Calculated properties

- TiHfSe4 in P-3m1, point defect As_Se (next to 3 Ti), As doping level: 6.25%: rev-vdW-DF2 electronic density of states near the Fermi level (within about 0.4 eV) 0.256 states/eV per atom
- Sn2CGe in R3m, neutral Ge vacancy, 28-atom cell: RPBE electronic density of states near the Fermi level (within about 0.4 eV) 0.195 states/eV per atom
- titanium(II) sulfide in P-6m2: r²SCAN electronic density of states near the Fermi level (within about 0.4 eV) 0.269 states/eV per atom
- rock-salt CdTe in Fm-3m: GGA-PBEsol cell parameter a 6.003 Å, density ρ 7.371 g/cm3, ⟨dNN⟩ 3.001 Å, average distance between Te and its 6 nearest neighbours 3.001 Å [observed: CdTe (F-43m): density = 5.85 g/cm³ (300 K)]
- Mg3Cd5Hg2S2Se8 in Pm: LDA (remark: doubtful: the gap is so narrow that the bands may be inverted) harmonic mean of the directional hole effective masses 0.127 m_0
- MgCd2O3(10-10) surface in P-3m1, film thickness 5.6 Å: PET-OMat-S (machine-learned potential) surface energy σ 1.08 J m-2
- LiC in Immm: HSE06@PBE calculated minimum direct band gap 4.573 eV
- PbSi2Ge3(010) surface in Imm2, film thickness 18.4 Å: AM05 (remark: doubtful: it includes the strain energy of another functional's geometry) surface energy σ 0.98 J m-2